Calculated properties

* Heusler ScPd2Al (Fm-3m), (111) surface: DFT (r2SCAN) E_surf 1.59 J/m^2